r2SCAN+D3(BJ) gives Cd3Hg5O8 (space group P1) (at 2 GPa) a lattice constant a of 6.054 Å, a lattice constant b of 6.089 Å, a lattice constant c of 6.723 Å, a density of 10.66 g/cm³, a mean distance to the nearest neighbour of 2.123 Å and a shortest distance from Cd to its first shell of neighbours of 2.272 Å.

r²SCAN gives Ru4CuPt3Al8 (space group I4/mmm) a formation energy of -0.91 eV per atom.

PBEsol predicts that MgCd3Zn2S6 (space group Cm) has a calculated band gap of 1.53 eV.

PBEsol predicts that EuAgTeF (space group P4/nmm) (uniaxially strained by -1.5% along [110]) has a volume of 20.9 Å³ per atom.

PET-MAD-S 1.6 (machine-learned potential) gives In5As3S3 (space group Pmm2) (biaxial ε∥ = +2.4%, (010) plane) a volume of 29.6 Å³ per atom.

PET-OMat-S (machine-learned potential) gives UNi5Si3 (space group P4/mmm) a lowest optical phonon at the zone centre (negative if imaginary) of 38.32 cm⁻¹.

r²SCAN predicts that Ba2IrPdO6 (space group Fm-3m) (remark: doubtful: the cells may be in different spin or electronic states, so their differences needn't come from the stated change) has a bulk modulus of 139 GPa.

SCAN+rVV10 predicts that ZrTiVN3 (space group P3m1) has a density of states within about 0.2 eV of the Fermi level of 0.505 states/eV per atom.